Simulation summary

PbSrTl$_{2}$I$_{6}$ (No. 12) by r2SCAN => energy of mixing ΔE$_{mix}$ (reference states: TlPbI$_{3}$ and TlSrI$_{3}$, both in space group Cmcm) 1.217 meV/atom